PbMgSn3Se2Te3 in Amm2, No. 38, +1% (001) biaxial strain
functional: r2SCAN meta-GGA
distance from tin to the furthest atom in its first coordination sphere: 3.558 Å
(001) out-of-plane strain: -0.185 %

Ag3In2Sn3 in R-3m, No. 166
functional: r2SCAN meta-GGA
density of states within about 0.2 eV of the Fermi energy: 0.323 states/eV per atom

Cd5S4Se in I4/m, No. 87
functional: MGGAC
remark: doubtful
mh* (harmonic average over directions): 0.685 m0

FeTi2Si2 in C2/m, -2% biaxial strain in the (001) plane
functional: GGA-PBEsol
optical reflectance for 589 nm light: 50.89 %
RI at 589 nm: 3.044
k at 589 nm: 2.905
RI at 193 nm: 2.038
k at 193 nm: 2.044

HfNiSi3 in P2/m, No. 10, +1.6% (100) biaxial strain
functional: HSE06 hybrid DFT
theoretical bandgap energy: 0.00 eV

Zr3Au2In in P4/mmm, No. 123, uniaxial strain ∥ [001]: +2%, transverse dimensions constant
functional: PET-MAD-S 1.6 (machine-learned potential)
E_strained − E_unstrained: 3.326 meV per atom
axial stress under uniaxial loading (tensile positive): 2.548 GPa

Ge2MnTe4 in R-3m, No. 166, +1% (0001) biaxial strain
functional: rev-vdW-DF2
density of states within about 0.2 eV of the Fermi energy: 0.528 states/eV per atom
DOS spin polarization near EF: 19.07 %
maximum site-projected spin moment: 3.286 μ_B
mean in-plane stress σ∥ (positive = tensile): 0.733 GPa

Ag2AlGaSe4 in I-4, No. 82, +1.6% (001) biaxial strain
functional: DFT-LDA
theoretical bandgap energy: 0.56 eV